BuSH adsorbed on TiN(111), with a full layer of O in the places of the next N, coverage 1.08 per nm², intact
functional: vdW-DF2
remark: the slab relaxes otherwise than in r2SCAN+rVV10; an idealized termination
shortest bond from adsorbate S to surface Ti: 2.58 Å